- LaLuTa2O8 [P2, monoclinic], Hf-on-Ta substitution (site 2 of 2), on 1 of 4 sublattice sites: PBE0 theoretical widest gap near the Fermi level 4.334 eV, theoretical gap between filled and empty levels 1.486 eV, net spin moment of the cell 1 μB, largest spin moment on one atom 0.399 μB
- ordered In0.25Al0.75P0.5As0.5 [Cm, monoclinic]: DFT-r2SCAN lattice constant a 13.30 Å, lattice constant b 4.015 Å, lattice constant c 6.959 Å, density 3.700 g/cm³, mean distance to the nearest neighbour 2.408 Å, β of the conventional cell 100.0 °
- SrFeCr2O8 [P-3m1], neutral H interstitial, 36-atom cell: DFT-r2SCAN density of states within about 0.4 eV of the Fermi level 0.259 states/eV per atom, spin polarisation near the Fermi level -77.76 %, net spin moment of the cell 13 μB, largest spin moment on one atom 3.782 μB
- Ni3Cu3S8 [R-3m, rhombohedral], neutral Ni interstitial, relative to the pure elements, supercell of 28 atoms: DFT-r2SCAN defect formation energy 0.0 eV
- ordered Ga0.5Al0.5N, film, in (010) orientation,, approximately 8 Å thick: HSEsol electron affinity 2.5 eV
- V7W2Mo2 [C2/m, monoclinic]: DFT-PBEsol density of states within about 0.4 eV of the Fermi level 1.090 states/eV per atom
- MgMn2F6 [R-3], (0001) surface, 10.1 Å film: DFT-r2SCAN surface energy 0.1 J/m²
- Sb2STe2 [Pm, monoclinic]: MACE-MPA-0+D3(BJ) (machine-learned potential) volume 29 Å³ per atom
- Hf2MnB2(101) slab [P4/mbm, tetragonal], t_film = 4.4 Å: DFT-PBEsol surface energy 3.2 J/m²
- Mg3Pd4Al2(10-11) slab [P-3m1, trigonal], t_film = 10.3 Å: DFT-HSE06 (remark: doubtful: it includes the strain energy of another functional's geometry) surface energy 1.5 J/m²
- Cd5B3O9F [Cm, monoclinic], neutral Cd vacancy (next to 6 O), relative to the pure elements, supercell of 36 atoms: MS0 (remark: doubtful: it includes the strain energy of another functional's geometry) defect formation energy 4.5 eV
- MgMn5Se6 [P-62m, hexagonal]: DFT-PBEsol volume 23 Å³ per atom
- fergusonite YNbO4 [C2/c, monoclinic], Si-on-Nb substitution, on 1 of 4 sublattice sites: DFT-r2SCAN substitution energy 3.2 eV
- Pt9ZnIn2 [P4/mmm, tetragonal]: HSE12s density of states within about 0.4 eV of the Fermi level 0.558 states/eV per atom
- Cs2KI3(11-20) slab [P-3m1, trigonal], t_film = 10.5 Å: rVV10 (remark: doubtful: it includes the strain energy of another functional's geometry) surface energy 0.2 J/m²
- TiVMo6 [P4/mmm], W substituting for V, 1 in 4: DFT-HSE06 (remark: doubtful: it includes the strain energy of another functional's geometry) substitution energy 0.2 eV
- Ca3Pd2As4 [C2/m, monoclinic]: rMS-RPBEl density of states within about 0.2 eV of the Fermi level 0.327 states/eV per atom
- Ta5Mo2 [R-3m, rhombohedral]: HISS theoretical band gap 0.0 eV
- InAlS2 [P-1]: DFT-PBEsol theoretical band gap 0.3 eV
- HfNb5C4 [P-1, triclinic], neutral Hf antisite on the Nb site (site 1 of 3), 30-site supercell: r2SCAN+SOC density of states within about 0.4 eV of the Fermi level 0.414 states/eV per atom
- Sn3CuO4, P-on-O substitution (next to 4 Sn) in a sheet, on 1 of 16 sublattice sites: r2SCAN+rVV10 (remark: doubtful) work function 5.0 eV
- Mg3La4Co2 [P2/m, monoclinic], neutral Mg vacancy (10-fold site), 36-site supercell: DFT-r2SCAN mean outward shift of the defect site's first shell of neighbours 0.969 Å, largest shift of a host atom 1.170 Å
- Sr2ScCuO6 [Fm-3m, cubic]: DFT-PBEsol bulk modulus 142 GPa
- Sr3ZrAl2O9 [P-3m1, trigonal]: DFT-r2SCAN density of states within about 0.4 eV of the Fermi level 0.541 states/eV per atom
- ScGa2N3(110) slab [Cmc21, orthorhombic], t_film = 9.7 Å: DFT-PBEsol surface energy 1.5 J/m²
- SrThBr6, S-on-Br substitution (next to 2 Th) in a sheet, on 1 of 24 sublattice sites: DFT-PBEsol (remark: doubtful) electron affinity 6.2 eV
- YCuF6 [R-3, rhombohedral], neutral O interstitial, 32-site supercell: DFT-r2SCAN largest spin moment on one atom 1.268 μB
- Cu2PSe4 [I-42m], (101) surface, 14.5 Å film: DFT-HSE06 (remark: doubtful: it includes the strain energy of another functional's geometry) surface energy 0.2 J/m²
- NiAs-type AlAs [P63/mmc], Hf substituting for Al, 1 in 18: OFR2 (remark: doubtful) density of states within about 0.4 eV of the Fermi level 0.148 states/eV per atom
- Rh4Co [I4/m, tetragonal]: DFT-r2SCAN density of states within about 0.4 eV of the Fermi level 1.209 states/eV per atom, spin polarisation near the Fermi level -4.92 %, largest spin moment on one atom 2.243 μB
- TiTa2WN4(11-20) slab [P3m1, trigonal], t_film = 7.2 Å: DFT-PBEsol surface energy 3.1 J/m²
- ScHfAu4, film, in (010) orientation,, ~9 Å thick ({100} of the parent tetragonal lattice), outermost Au replaced by Ag: WC density of states within about 0.2 eV of the Fermi level 0.461 states/eV per atom